DFT (r2SCAN) predicts that ErSi on ZnS(001) has an interface energy per unit area of -1.02 J/m2. DFT (r2SCAN) gives a ZrSi$_2$/In$_2$AsP(110) Schottky contact an interface energy per unit area of -0.191 J/m2. DFT (r2SCAN) gives an IrGe/Ge(100) Schottky contact an interface energy per unit area of 0.914 J/m2. DFT (r2SCAN) predicts that Tb on BeTe(001) has an interface energy per unit area of -1.64 J/m2. DFT (r2SCAN) gives Gd3Si5 on CdTe(110) an interface energy per unit area of 0.121 J/m2. DFT (r2SCAN) gives TaB2 on CdSe(0001) an interface energy per unit area of 0.974 J/m2. DFT (r2SCAN) predicts that a Ru/InGaP$_2$(110) Schottky contact has an interface energy per unit area of 0.864 J/m2. DFT (r2SCAN) predicts that a Ho/BP(110) Schottky contact has an interface energy per unit area of -1.99 J/m2. DFT (r2SCAN) gives Cd on InAs(110) an interface energy per unit area of 0.453 J/m2. DFT (r2SCAN) predicts that a ZrC/CdSe(0001) Schottky contact has an interface energy per unit area of -0.570 J/m2. DFT (r2SCAN) gives a Cu/Ge(111) Schottky contact an interface energy per unit area of 0.876 J/m2. DFT (r2SCAN) gives a WSi$_2$/GaP(110) Schottky contact an interface energy per unit area of 1.72 J/m2. DFT (r2SCAN) predicts that a WSi$_2$/In$_2$AsP(110) Schottky contact has an interface energy per unit area of 1.96 J/m2. DFT (r2SCAN) gives NiGa on InAs(001) an interface energy per unit area of 0.895 J/m2. DFT (r2SCAN) predicts that a BaSi/SiGe(110) Schottky contact has an interface energy per unit area of 0.410 J/m2. DFT (r2SCAN) gives a TiN/InAs(110) Schottky contact an interface energy per unit area of 1.85 J/m2.